Computed values

1. orthorhombic PtI2 (platinous iodide) in Pnma, No. 62: r²SCAN+D4 minimum energy spacing between the highest and second-highest valence bands near the band edge 0.00 eV, hole effective mass in the lightest direction 0.75 m_e, effective hole mass mh* along the direction of largest mass 2.26 m_e, vertical energy spacing from the valence band edge to the next band below 0.00 eV, limited density-of-states mass mde for electrons 3.03 m_e